At the DFT-r2SCAN level, an In atom (with a share of the trapped electrons; neighbours O at 2.07, 2.19, 2.39, 2.43 and 2.49 Å; nearest metal Ga at 2.71 Å; 2.65 Å from the defect) at interstitial H (charge -1; as a hydroxyl; nearest metals Ga at 2.3 Å, Ga at 2.4 Å, In at 2.6 Å, In at 2.8 Å and Ga at 3.0 Å) in amorphous In-Ga-O with In:Ga = 2:1 (remark: not checked against measurements; a learned potential made the glass; it may ionize in a larger cell; metals trap two of the electrons, and in HSE06 such forms are almost never as stable as charge +1; includes a lasting rearrangement of the glass; without the cell's charged background, about 0.2 eV higher per unit of positive charge; with the core hole its sign may differ) shows an In 1s BE shift (initial state only) vs. mean In BE of the defect-free film of 0.06 eV and an initial-state chemical shift of the In 1s XPS binding energy from the same atom's defect-free value of 0.30 eV.